{"formula": "monoclinic hafnium(IV) oxide", "case": "defect pair of Hf-site Ta and O-site C, charge 0, spin 1/2, on the O site with 4 Hf at a mean 2.20 Å, about C1 symmetry, nucleus: Ta with 6 O at 1.96 to 2.26 Å and 1 C at 2.03 Å, part of the defect, 2.03 Å from the atom with the most spin", "xc": "DD-PBE0 on HSE06 geometries", "remark": "transition-metal guests' couplings missed their lab check; this charge is never the stable one; the isotropic part lacks core polarization", "tantalum-181 axial hyperfine constant (A∥ − a)/2 [MHz]": 3.87}
{"formula": "monoclinic zirconium(IV) oxide", "case": "defect pair of Zr-site Ta and Zr-site Sr, charge 0, spin 1/2, about C1 symmetry, nucleus: Ta with 7 O at 1.86 to 2.26 Å, part of the defect, 3.92 Å from the atom with the most spin", "xc": "r2SCAN on HSE06 geometries", "remark": "transition-metal guests' couplings missed their lab check; this charge is never the stable one; the isotropic part lacks core polarization; in a test radical the isotropic part was over 25% off the all-electron value", "tantalum-181 axial hyperfine constant (A∥ − a)/2 [MHz]": 0.10}
{"formula": "HfZrO₄ (hafnium zirconate)", "sg": "Pc, No. 7", "case": "defect pair of Hf-site Ta and Hf-site Sc, polar orthorhombic phase, Hf and Zr in alternate (001) planes, charge +1, spin 1/2, about C1 symmetry, nucleus: Ta with 7 O at 1.92 to 2.24 Å, part of the defect, 4.35 Å from the atom with the most spin", "xc": "r2SCAN on HSE06 geometries", "remark": "transition-metal guests' couplings missed their lab check; the isotropic part lacks core polarization; in a test radical the isotropic part was over 25% off the all-electron value", "tantalum-181 axial hyperfine constant (A∥ − a)/2 [MHz]": 0.89}